Computed values

Compound  Case  Theory  Remark  Result
Al(CH3)2 + TiBr4 → Al(CH3)2Br + TiBr3 reaction with all species adsorbed on Al-terminated Al3Ti(110)  -  harmonic transition-state theory on optB88-vdW//rev-vdW-DF2  the same calculation in rev-vdW-DF2 missed its lab check on barriers; an adsorbate has partly split; the program warned about an electronic state; further bonds break past the saddle  log10 kb (s⁻¹ per site, unit coverages) at 300 °C 10.9
amorphous In-Ga-Zn oxide (In:Ga:Zn = 4:1:1)  In atom (bonded to 5 O at 2.04 to 2.30 Å), defect-free, quenched sample 2  LAK on r2SCAN geometries  such values missed their lab check, which had only other elements; a learned potential made the glass  quadrupole coupling constant C_Q of ¹¹⁵In 334 MHz